Compound	Case	Theory	Remark	¹⁷O quadrupolar coupling constant C_Q [MHz]	Electric-field-gradient (EFG) asymmetry η
glassy InGaZnO<sub>4</sub>	O atom (bonded to 1 In and 2 Ga; to 1 In, 2 Ga and 1 Zn without the defect; 2.85 Å from the defect) at an O vacancy holding one H (charge -1; as H on metal; the missing O was bonded to 1 In, 1 Ga and 2 Zn; nearest metals Ga at 2.0 Å, In at 2.1 Å, Zn at 2.3 Å, Zn at 2.4 Å and In at 3.6 Å)	DFT (r2SCAN)	such values missed their lab check; a learned potential made the glass; it may ionize in a larger cell; metals trap two of the electrons, and in HSE06 such forms are almost never as stable as charge +1	5.19	0.58